{"formula": "orthorhombic perovskite YScO₃", "case": "conduction electrons", "xc": "HSE06 + spin-orbit coupling", "thermopower S with 1e+18 carriers/cm³ at 900 K [μV/K]": -866, "thermopower S with 1e+19 carriers/cm³ at 900 K [μV/K]": -667, "thermopower S with 1e+20 carriers/cm³ at 900 K [μV/K]": -469, "thermopower S with 1e+21 carriers/cm³ at 900 K [μV/K]": -271}
{"formula": "Zn₃(BO₃)₂", "sg": "P1̄", "case": "holes in the valence band", "xc": "HSE06 + spin-orbit coupling", "thermopower S with 1e+18 carriers/cm³ at 900 K [μV/K]": 774, "thermopower S with 1e+19 carriers/cm³ at 900 K [μV/K]": 576, "thermopower S with 1e+20 carriers/cm³ at 900 K [μV/K]": 378, "thermopower S with 1e+21 carriers/cm³ at 900 K [μV/K]": 179}
{"formula": "AgCuHgSnTe₄", "sg": "I4̄", "case": "holes in the valence band", "xc": "r2SCAN + spin-orbit coupling", "remark": "The undoped crystal's own electrons and holes change the coefficient by 10 μV/K or more up to 10²⁰ per cm³ at 300 K, up to 10²⁰ at 600 K and up to 10²⁰ at 900 K, and the second set's often at heavier doping and lower temperature too. Those values, of which some even have their sign reversed, hang on the overlap, and on giving electrons and holes the same relaxation time. r2SCAN can close a real gap. HSE06 gives these bands a gap of 0.11 eV", "thermopower S with 1e+18 carriers/cm³ at 900 K [μV/K]": -32, "thermopower S with 1e+19 carriers/cm³ at 900 K [μV/K]": -27, "thermopower S with 1e+20 carriers/cm³ at 900 K [μV/K]": 26, "thermopower S with 1e+21 carriers/cm³ at 900 K [μV/K]": 93}
{"formula": "BaAg2O4", "sg": "I41/a", "case": "electrons", "xc": "r2SCAN + spin-orbit coupling", "remark": "The undoped crystal's own electrons and holes change the coefficient by 10 μV/K or more up to 10¹⁹ per cm³ at 900 K, and the second set's often at heavier doping and lower temperature too. Those values hang on the gap, and on giving electrons and holes the same relaxation time. r2SCAN usually makes a gap too narrow. HSE06 gives these bands a gap of 2.45 eV; The electrons are so heavy that they may hop rather than move in bands, which the calculation assumes", "thermopower S with 1e+18 carriers/cm³ at 900 K [μV/K]": -200, "thermopower S with 1e+19 carriers/cm³ at 900 K [μV/K]": -648, "thermopower S with 1e+20 carriers/cm³ at 900 K [μV/K]": -478, "thermopower S with 1e+21 carriers/cm³ at 900 K [μV/K]": -280}
{"formula": "CdZn₄O₅", "sg": "I4̄m2", "case": "conduction electrons", "xc": "HSE06 + spin-orbit coupling", "thermopower S with 1e+18 carriers/cm³ at 900 K [μV/K]": -455, "thermopower S with 1e+19 carriers/cm³ at 900 K [μV/K]": -262, "thermopower S with 1e+20 carriers/cm³ at 900 K [μV/K]": -101}
{"formula": "HfTi₂O₆", "sg": "C2/m", "case": "conduction electrons", "xc": "HSE06 + spin-orbit coupling", "thermopower S with 1e+18 carriers/cm³ at 900 K [μV/K]": -750, "thermopower S with 1e+19 carriers/cm³ at 900 K [μV/K]": -552, "thermopower S with 1e+20 carriers/cm³ at 900 K [μV/K]": -356, "thermopower S with 1e+21 carriers/cm³ at 900 K [μV/K]": -174}
{"formula": "MgZnSe2", "sg": "P3m1", "case": "holes", "xc": "HSE06 + spin-orbit coupling", "thermopower S with 1e+18 carriers/cm³ at 900 K [μV/K]": 709, "thermopower S with 1e+19 carriers/cm³ at 900 K [μV/K]": 511, "thermopower S with 1e+20 carriers/cm³ at 900 K [μV/K]": 315, "thermopower S with 1e+21 carriers/cm³ at 900 K [μV/K]": 142}
{"formula": "Na₂PdC₂", "sg": "P3̄m1", "case": "holes in the valence band", "xc": "r2SCAN + spin-orbit coupling", "remark": "The undoped crystal's own electrons and holes change the coefficient by 10 μV/K or more up to 10¹⁹ per cm³ at 900 K, and the second set's often at heavier doping and lower temperature too. Those values hang on the gap, and on giving electrons and holes the same relaxation time. r2SCAN usually makes a gap too narrow. HSE06 gives these bands a gap of 1.49 eV", "thermopower S with 1e+18 carriers/cm³ at 900 K [μV/K]": 135, "thermopower S with 1e+19 carriers/cm³ at 900 K [μV/K]": 605, "thermopower S with 1e+20 carriers/cm³ at 900 K [μV/K]": 428, "thermopower S with 1e+21 carriers/cm³ at 900 K [μV/K]": 236}
{"formula": "Cu₂ZnSnSeS₃", "sg": "P1", "case": "conduction electrons", "xc": "HSE06 + spin-orbit coupling", "thermopower S with 1e+18 carriers/cm³ at 900 K [μV/K]": -430, "thermopower S with 1e+19 carriers/cm³ at 900 K [μV/K]": -244, "thermopower S with 1e+20 carriers/cm³ at 900 K [μV/K]": -126}
{"formula": "C6H12O14P2Zn", "sg": "P-1", "case": "holes", "xc": "HSE06 + spin-orbit coupling", "remark": "The holes are so heavy that they may hop rather than move in bands, which the calculation assumes", "thermopower S with 1e+18 carriers/cm³ at 900 K [μV/K]": 796, "thermopower S with 1e+19 carriers/cm³ at 900 K [μV/K]": 598, "thermopower S with 1e+20 carriers/cm³ at 900 K [μV/K]": 399, "thermopower S with 1e+21 carriers/cm³ at 900 K [μV/K]": 197}
{"formula": "YSc₂N₃", "sg": "P3̄m1", "case": "conduction electrons", "xc": "r2SCAN + spin-orbit coupling", "remark": "The undoped crystal's own electrons and holes change the coefficient by 10 μV/K or more up to 10¹⁹ per cm³ at 600 K and up to 10¹⁹ at 900 K, and the second set's often at heavier doping and lower temperature too. Those values hang on the gap, and on giving electrons and holes the same relaxation time. r2SCAN usually makes a gap too narrow. HSE06 gives these bands a gap of 0.91 eV", "thermopower S with 1e+18 carriers/cm³ at 900 K [μV/K]": -124, "thermopower S with 1e+19 carriers/cm³ at 900 K [μV/K]": -220, "thermopower S with 1e+20 carriers/cm³ at 900 K [μV/K]": -203, "thermopower S with 1e+21 carriers/cm³ at 900 K [μV/K]": -70}
{"formula": "RbSbO₂", "sg": "C2/c", "case": "holes in the valence band", "xc": "r2SCAN + spin-orbit coupling", "thermopower S with 1e+18 carriers/cm³ at 900 K [μV/K]": 809, "thermopower S with 1e+19 carriers/cm³ at 900 K [μV/K]": 610, "thermopower S with 1e+20 carriers/cm³ at 900 K [μV/K]": 412, "thermopower S with 1e+21 carriers/cm³ at 900 K [μV/K]": 210}
{"formula": "BaWN3", "sg": "C2/m", "case": "holes", "xc": "r2SCAN + spin-orbit coupling", "remark": "The undoped crystal's own electrons and holes change the coefficient by 10 μV/K or more up to 10¹⁸ per cm³ at 900 K, and the second set's often at heavier doping and lower temperature too. Those values hang on the gap, and on giving electrons and holes the same relaxation time. r2SCAN usually makes a gap too narrow. HSE06 gives these bands a gap of 2.02 eV", "thermopower S with 1e+18 carriers/cm³ at 900 K [μV/K]": 751, "thermopower S with 1e+19 carriers/cm³ at 900 K [μV/K]": 614, "thermopower S with 1e+20 carriers/cm³ at 900 K [μV/K]": 417, "thermopower S with 1e+21 carriers/cm³ at 900 K [μV/K]": 219}
{"formula": "ferroelectric LiNbO₃", "sg": "R3c", "case": "holes in the valence band", "xc": "r2SCAN + spin-orbit coupling", "thermopower S with 1e+18 carriers/cm³ at 900 K [μV/K]": 921, "thermopower S with 1e+19 carriers/cm³ at 900 K [μV/K]": 723, "thermopower S with 1e+20 carriers/cm³ at 900 K [μV/K]": 525, "thermopower S with 1e+21 carriers/cm³ at 900 K [μV/K]": 328}
{"formula": "NaCl-type CsBr", "case": "conduction electrons", "xc": "r2SCAN + spin-orbit coupling", "thermopower S with 1e+18 carriers/cm³ at 900 K [μV/K]": -522, "thermopower S with 1e+19 carriers/cm³ at 900 K [μV/K]": -326, "thermopower S with 1e+20 carriers/cm³ at 900 K [μV/K]": -156}
{"formula": "Y₃GaO₆", "sg": "Cmc2₁", "case": "conduction electrons", "xc": "r2SCAN + spin-orbit coupling", "thermopower S with 1e+18 carriers/cm³ at 900 K [μV/K]": -546, "thermopower S with 1e+19 carriers/cm³ at 900 K [μV/K]": -349, "thermopower S with 1e+20 carriers/cm³ at 900 K [μV/K]": -165}